* TlInB2O6 (R-3), -1% biaxial strain in the (11-20) plane: PET-OMAD-S (machine-learned potential) atomic volume 10.9 Å³ per atom